Calculated properties

compound  system  functional  remark  Bader charge of the reacting Cu atom at the transition state [e]  Bader charge of the reacting Hf atom at the transition state [e]  Bader charge of the reacting Cl atom at the transition state [e]
bare copper(111)  reaction HfCl4 → HfCl3* + Cl* at a full inhibitor layer of CF3COOH (bound by CF3COOH → C2O2F3* + ½ H2; 6.1 per nm²), less one molecule per cell,, supercell area of 1.48 nm²  r²SCAN+rVV10  the inhibitors move aside, over an unknown barrier  -0.14  2.46  -0.53